r2SCAN + T-matrix and Boltzmann transport gives Zn on Si's site in 4H-SiC [P63mc] (4H polytype, hexagonal (h) Si site, charge -1, 1 unpaired electron, no free-carrier scattering, 1e20 defects/cm³, averaged over directions) (remark: this method missed its lab check on dopants that give free carriers; the defect's scattering is probably a little low; leaves out scattering by the defect's spin or reorientation; rough, as its electronic state depends on the k-points) a LTC at room temperature with a 20 nm boundary MFP of 24.1 W/m·K, a LTC at room temperature with a 100 nm boundary MFP of 49.1 W/m·K and a LTC at room temperature with a 1000 nm boundary MFP of 84.4 W/m·K.

HSE06 (partly with r2SCAN force constants) + T-matrix and Boltzmann transport gives B at the In position in cubic indium oxide (C2-symmetric In site, charge +3, 1 unpaired electron, B relaxed off the site, no free-carrier scattering, 1e20 defects/cm³) (remark: the same calculation in r2SCAN missed its lab check on dopants that give free carriers; the defect's scattering is probably a little low; leaves out scattering by the defect's spin or reorientation) a LTC at room temperature with a 20 nm boundary MFP of 3.05 W/m·K, a LTC at room temperature with a 100 nm boundary MFP of 4.58 W/m·K and a LTC at room temperature with a 1000 nm boundary MFP of 7.33 W/m·K.

HSE06 (partly with r2SCAN force constants) + T-matrix and Boltzmann transport gives Sn at the In position in indium gallium zinc oxide [No. 160] (ordered model, charge +1, no free-carrier scattering, 1e20 defects/cm³) (remark: the same calculation in r2SCAN missed its lab check on dopants that give free carriers; the defect's scattering is probably a little low; the real, disordered material conducts heat much less well) a lattice thermal conductivity along the c axis at room temperature of 17.4 W/m·K.